DFT (PBEsol) predicts that MgCdIn4O8 [F-43m] has a Hill-averaged shear modulus G_H of 48.08 GPa, a VRH-averaged elastic modulus E of 129.5 GPa, a maximum zone-centre phonon frequency ω_max of the modelled cell of 610.1 1/cm, an isotropic Poisson ratio (VRH) of 0.347, a polycrystalline longitudinal sound velocity of 5.706 km/s and a transverse sound velocity v_t of the polycrystalline aggregate of 2.763 km/s.
DFT (PBE) predicts that the (001) surface of MnWO4 [P2/c] (7.5 Å film) (remark: doubtful: it includes the strain energy of another functional's geometry) has a surface energy per unit area of 1.0 J/m^2.
PBE+D3(BJ) gives trigonal ordered In0.5Ga0.5Se0.5S0.5 [P3m1, trigonal] a ρ_calc of 4.847 g cm⁻³, an average nearest-neighbor distance of 2.509 Å, an a of 3.810 Å, a cell parameter along the c axis of 16.11 Å, an average nearest-neighbor distance around In (CN = 4) of 2.577 Å and an average nearest-neighbor distance around Ga (CN = 4) of 2.495 Å.
DFT (r2SCAN) gives a (110)-oriented surface of cubic MnCo [Pm-3m, cubic] (film 4.0 angstroms in thickness) a magnetic moment per atom of 2.7 Bohr magnetons per atom.
DFT (PBEsol) predicts that a (001)-oriented surface of orthorhombic ThPd [Pnma, orthorhombic] (film 8.7 angstroms in thickness) has a workfunction of 3.2 eV.
DFT (r2SCAN) predicts that triclinic LaB2O4Br [P-1, triclinic] has a ρ_calc of 4.475 g cm⁻³, an average nearest-neighbor distance of 1.686 Å, an a of 4.247 Å, a b-axis lattice constant of 6.660 Å, a cell parameter along the c axis of 8.483 Å and an average nearest-neighbor distance for bromine atoms of 2.968 Å.
DFT (PBEsol) gives the (110) surface of zinc-blende GaP [F-43m] (11.7 Å film) (remark: doubtful: it includes the strain energy of another functional's geometry) a surface energy per unit area of 0.9 J/m^2. Measurements on it find a surface energy of 0.94 J/m² ((110) face, fracture energy, fracture experiments).
DFT (PBEsol) predicts that a (100)-oriented surface of tetragonal Sc2S2Se [I-4m2, tetragonal] (film 9.4 angstroms in thickness) has a surface energy per unit area of 0.8 J/m^2.